Simulation summary

PET-OMAD-S (machine-learned potential) gives a neutral interstitial H atom (H_i) in ScAgGa in P-6m2, hexagonal (36-atom supercell, referenced to the pure elements) a formation energy E_f of 0.11 eV. r2SCAN predicts that the (11-20) surface of TiRhGe in P63/mmc (8.6 Å film) has a mean NN distance of 2.535 Å, an extent of the slab's atomic coordinates along the surface normal of 6.847 Å and a separation of the closest pair of atoms of 2.441 Å.